According to r²SCAN shifted to the HSE06 gap, Gd3ScO6 [R-3] has a direct absorption onset at α = 1 μm⁻¹ of 5.99 eV, a computed absorption threshold measured from the band-gap energy of 0.12 eV, a direct absorption onset at α = 10 μm⁻¹ of 6.27 eV, an α_dir(589 nm) of 0.00 per μm and an ideal PCE at 0.5 μm absorber thickness (direct transitions only) of 0.0 %.
According to r²SCAN+rVV10 shifted to the HSE06 gap, C2H6OSe [P-1] has a direct absorption onset at α = 1 μm⁻¹ of 5.40 eV, a computed absorption threshold measured from the band-gap energy of 0.25 eV, a direct absorption onset at α = 10 μm⁻¹ of 5.86 eV, an α_dir(589 nm) of 0.00 per μm and an ideal PCE at 0.5 μm absorber thickness (direct transitions only) of 0.0 %.
At the r²SCAN shifted to the HSE06 gap level, K2C2O4·H2O [C2/c] shows a direct absorption onset at α = 1 μm⁻¹ of 5.48 eV, a computed absorption threshold measured from the band-gap energy of 0.14 eV, a direct absorption onset at α = 10 μm⁻¹ of 6.80 eV, an α_dir(589 nm) of 0.00 per μm and an ideal PCE at 0.5 μm absorber thickness (direct transitions only) of 0.0 %.
According to r²SCAN shifted to the HSE06 gap, Y2(SeO3)3 [P-1] has a direct absorption onset at α = 1 μm⁻¹ of 5.68 eV, a computed absorption threshold measured from the band-gap energy of 0.15 eV, a direct absorption onset at α = 10 μm⁻¹ of 5.93 eV, an α_dir(589 nm) of 0.00 per μm and an ideal PCE at 0.5 μm absorber thickness (direct transitions only) of 0.0 %.
According to r²SCAN+U+rVV10 shifted to the HSE06 gap, C3H7MnNO7 [P212121] has a direct absorption onset at α = 1 μm⁻¹ of 4.99 eV, a computed absorption threshold measured from the band-gap energy of 0.06 eV, a direct absorption onset at α = 10 μm⁻¹ of 6.62 eV, an α_dir(589 nm) of 0.00 per μm and an ideal PCE at 0.5 μm absorber thickness (direct transitions only) of 0.0 %.
At the r²SCAN+rVV10 shifted to the HSE06 gap level, C20H24N2O10 [P-1] shows a direct absorption onset at α = 1 μm⁻¹ of 3.55 eV, a computed absorption threshold measured from the band-gap energy of 0.47 eV, a direct absorption onset at α = 10 μm⁻¹ of 3.55 eV, an α_dir(589 nm) of 0.00 per μm and an ideal PCE at 0.5 μm absorber thickness (direct transitions only) of 0.9 %.
According to r²SCAN+rVV10 shifted to the HSE06 gap, Sm(NO3)3·6H2O [P-1] (remark: 4f levels left out) has a direct absorption onset at α = 1 μm⁻¹ of 5.87 eV, a computed absorption threshold measured from the band-gap energy of 0.48 eV, a direct absorption onset at α = 10 μm⁻¹ of 6.32 eV, an α_dir(589 nm) of 0.00 per μm and an ideal PCE at 0.5 μm absorber thickness (direct transitions only) of 0.0 %.
At the r²SCAN shifted to the HSE06 gap level, NbCa2N3 [Cmce] shows a direct absorption onset at α = 1 μm⁻¹ of 2.83 eV, a computed absorption threshold measured from the band-gap energy of 0.02 eV, a direct absorption onset at α = 10 μm⁻¹ of 3.69 eV, an α_dir(589 nm) of 0.00 per μm and an ideal PCE at 0.5 μm absorber thickness (direct transitions only) of 6.5 %.
At the r²SCAN shifted to the HSE06 gap level, silver ditungstate [C2/m] shows a direct absorption onset at α = 1 μm⁻¹ of 3.38 eV, a computed absorption threshold measured from the band-gap energy of 0.16 eV, a direct absorption onset at α = 10 μm⁻¹ of 3.60 eV, an α_dir(589 nm) of 0.00 per μm and an ideal PCE at 0.5 μm absorber thickness (direct transitions only) of 1.7 %.
At the r²SCAN shifted to the HSE06 gap level, ZrHf2GeO8 [I-42m] shows a direct absorption onset at α = 1 μm⁻¹ of 6.11 eV, a computed absorption threshold measured from the band-gap energy of 0.10 eV, a direct absorption onset at α = 10 μm⁻¹ of 6.51 eV, an α_dir(589 nm) of 0.00 per μm and an ideal PCE at 0.5 μm absorber thickness (direct transitions only) of 0.0 %.
According to r²SCAN+rVV10 shifted to the HSE06 gap, In2NdRbI6 [R3] (remark: 4f levels left out) has a direct absorption onset at α = 1 μm⁻¹ of 2.98 eV, a computed absorption threshold measured from the band-gap energy of 0.11 eV, a direct absorption onset at α = 10 μm⁻¹ of 3.22 eV, an α_dir(589 nm) of 0.00 per μm and an ideal PCE at 0.5 μm absorber thickness (direct transitions only) of 4.6 %.
According to r²SCAN shifted to the HSE06 gap, AlCu2YSr2O7 [Ima2] has a direct absorption onset at α = 1 μm⁻¹ of 3.47 eV, a computed absorption threshold measured from the band-gap energy of 0.70 eV, a direct absorption onset at α = 10 μm⁻¹ of 3.54 eV, an α_dir(589 nm) of 0.00 per μm and an ideal PCE at 0.5 μm absorber thickness (direct transitions only) of 1.1 %.
According to r²SCAN+rVV10 shifted to the HSE06 gap, ZnCl2 [Pna21] has a direct absorption onset at α = 1 μm⁻¹ of 5.62 eV, a computed absorption threshold measured from the band-gap energy of 0.03 eV, a direct absorption onset at α = 10 μm⁻¹ of 6.25 eV, an α_dir(589 nm) of 0.00 per μm and an ideal PCE at 0.5 μm absorber thickness (direct transitions only) of 0.0 %.
According to r²SCAN shifted to the HSE06 gap, Y2Ti2O7 [Cmc21] has a direct absorption onset at α = 1 μm⁻¹ of 5.05 eV, a computed absorption threshold measured from the band-gap energy of 0.08 eV, a direct absorption onset at α = 10 μm⁻¹ of 5.48 eV, an α_dir(589 nm) of 0.00 per μm and an ideal PCE at 0.5 μm absorber thickness (direct transitions only) of 0.0 %.
At the r²SCAN+rVV10 shifted to the HSE06 gap level, BaNa2H4 [Cmcm] shows a direct absorption onset at α = 1 μm⁻¹ of 3.93 eV, a computed absorption threshold measured from the band-gap energy of 0.01 eV, a direct absorption onset at α = 10 μm⁻¹ of 4.84 eV, an α_dir(589 nm) of 0.00 per μm and an ideal PCE at 0.5 μm absorber thickness (direct transitions only) of 0.1 %.
At the r²SCAN+rVV10 shifted to the HSE06 gap level, prilocaine [P-1] shows a direct absorption onset at α = 1 μm⁻¹ of 5.33 eV, a computed absorption threshold measured from the band-gap energy of 0.04 eV, a direct absorption onset at α = 10 μm⁻¹ of 5.93 eV, an α_dir(589 nm) of 0.00 per μm and an ideal PCE at 0.5 μm absorber thickness (direct transitions only) of 0.0 %.